formula & space group & system & functional & remark & nearest-neighbour distance d$_{NN}$ of Al (neighbour: O), charge +3 [Å] & nearest-neighbour distance d$_{NN}$ of Al (neighbour: O), charge +1 [Å] & nearest-neighbour distance d$_{NN}$ of Al (neighbour: O), charge 0 [Å] & nearest-neighbour distance d$_{NN}$ of Al (neighbour: O), charge -1 [Å] & nearest-neighbour distance d$_{NN}$ of Al (neighbour: O), charge -3 [Å] \\
\hline
tetragonal ZrSiO$_4$ & I4$_1$/amd, no. 141 & Al interstitial ($\mathrm{Al_{i}}$) & DD-RSH-CAM & this charge state isn't settled & 1.80 & 1.68 & 1.69 & 1.70 & 1.81 \\